Computed values

Calculations on gaseous Ir(CH3N(CH3)NH)(CO)3 with ωB97X-D3(BJ) yield a magnitude of the dipole moment of 1.92 D.

With rev-vdW-DF2, we obtain for a bilayer of ZrSSe (Se-Zr-S from the bottom) on PtSe2 in AbC AbC stacking (sites lettered from the bottom, anions in capitals, strained to a common lattice) (remark: not checked against measurements) a VBM relative to the vacuum level above of -5.670 eV and a CBM energy referenced to the top-surface vacuum level of -5.369 eV.

Calculations on single V atom on freestanding 1T-TiS2 monolayer with two S vacancies at nearest sites on opposite faces with rev-vdW-DF2 on r²SCAN+rVV10 geometries (remark: the same calculation in r2SCAN+rVV10 missed its lab check; the empty opening is metastable) yield a transition-state energy relative to the isolated atom, for passage through the sheet of -3.54 eV and a relative energy of the pass-through transition state (zero: adatom on pristine sheet) of 1.45 eV.

Calculations on Pca2₁ HfO2 with Sr on 6.25% and Nb on 12.5% of the cation sites (no applied stress, one quasirandom Hf26Nb4Sr2O64 supercell, lowest-energy route found for polarity inversion of 32 f.u., path unconstrained) with DFT-PBEsol (remark: not checked against measurements) yield a barrier height for polarization switching of 28.2 meV per formula unit.

With r²SCAN on PBEsol geometries, we obtain for randomly placed F atoms on Al sites in Al (Fm-3m) (12.0 per 100 lattice sites) (remark: the lattice partly rebuilt itself on relaxing) a density of states at the Fermi level of 0.34 states/(eV atom).

Calculations on a stepped Ir(100) surface with a single Ni adatom at a close-packed step with DFT-PBEsol (remark: functionals disagree on its spin) yield an E(step foot) − E(terrace) of -0.366 eV.

With LAK on r²SCAN geometries, we obtain for an O atom (bonded to 2 In, 1 Ga and 1 Zn; to 1 In, 1 Ga and 1 Zn without the defect; 3.23 Å from the defect) at an O vacancy (charge 0; the missing O was bonded to 2 In and 1 Ga; nearest metals Ga at 1.4 Å, In at 2.0 Å, In at 2.0 Å, Ga at 3.1 Å and Zn at 3.1 Å) in amorphous InGaZnO4 of low density (4.75 g/cm³) (remark: such values missed their lab check; a learned potential made the glass) a nuclear quadrupole coupling constant C_Q of ¹⁷O of 3.51 MHz.

Calculations on Al_Ge in alpha-quartz germanium dioxide (No. 152) (charge 0, spin 1/2, about C1 symmetry, nucleus: Ge with 4 O at 1.73 to 1.75 Å, 3.71 Å from the atom with the most spin) with PBEsol on HSE06 geometries (remark: HSE06, which gave the structure, may spread the hole too far; the isotropic part lacks core polarization) yield an isotropic ⁷³Ge hyperfine constant of 0.70 MHz and a ⁷³Ge axial hyperfine parameter b (defined by A∥ = a + 2b) of -0.05 MHz.